DFT results

La3YSc4Sb4 in I4mm, No. 107 was studied in DFT-r2SCAN, where its E_form equals -1.01 eV atom⁻¹.